Calculated properties

We ran r2SCAN on HSE06 geometries on platinum incorporated on the indium sublattice (PtIn) in zinc blende InP (F-43m) (charge +1, spin 1, about Cs symmetry, nucleus: In with 4 P at 2.55 to 2.60 Å, 4.15 Å from the atom with the most spin, mean of 2 alike) (remark: the ground state is unsure; the isotropic part lacks core polarization; in a test radical the isotropic part was over 25% off the all-electron value) and found that its isotropic part of the ¹¹⁵In hyperfine interaction is 26.8 MHz and its ¹¹⁵In dipolar hyperfine coupling T (A∥ = A_iso + 2T) is 4.57 MHz.
We ran HSE on the lithium–zinc complex (LiZn–ZnGa) in monoclinic InGaZnO4 (P2/m) (Ga and Zn ordered in rows, charge -1, spin 1/2, about C1 symmetry, nucleus: In with 6 O at 2.14 to 2.25 Å, 3.11 Å from the atom with the most spin) (remark: the isotropic part lacks core polarization) and found that its isotropic part of the ¹¹⁵In hyperfine interaction is -21.1 MHz and its ¹¹⁵In dipolar hyperfine coupling T (A∥ = A_iso + 2T) is -0.44 MHz.
When the nitrogen–zinc complex (NO–ZnIn) in bixbyite In2O3 (charge -1, spin 1/2, on the In site with 6 O at a mean 2.19 Å, about C1 symmetry, nucleus: In with 5 O at 2.15 to 2.28 Å and 1 N at 2.16 Å, 2.16 Å from the atom with the most spin) is calculated with PBEsol on HSE06 geometries (remark: the isotropic part lacks core polarization), the isotropic part of the ¹¹⁵In hyperfine interaction is -190 MHz and the ¹¹⁵In dipolar hyperfine coupling T (A∥ = A_iso + 2T) is -2.69 MHz.